DFT results

rev-vdW-DF2 run on solid CoGa2(C5H10O2)2(tBu)4 (C5H10O2 has SMILES CC(C)(C[O-])C[O-]), P-1 molecular crystal, primitive cell of 3 formula units, disorder represented by an ordered model finished: mean Co–O bond distance = 1.927 Å, mean Ga–O bond distance = 1.984 Å, mean Ga–C bond distance = 2.006 Å, shortest intermolecular hydrogen–hydrogen contact distance = 2.18 Å, shortest intermolecular C···H distance = 2.79 Å, shortest intermolecular carbon–carbon contact distance = 3.58 Å